Computed values

Q: What does DFT (PBE) give for a neutral vacant P site in Ga3PAs2 [P3m1] (calculated in a cell of 24 atoms) (remark: doubtful: the moment doesn't fit the electron count, so bands are partly filled on this k-mesh)?
A: The calculated electronic gap between occupied and empty levels is 0.000 eV.

Q: What does HSE06@PBE give for a neutral S interstitial in InGa3Se3S [P3m1] (32-atom cell)?
A: The calculated electronic gap between occupied and empty levels is 1.368 eV.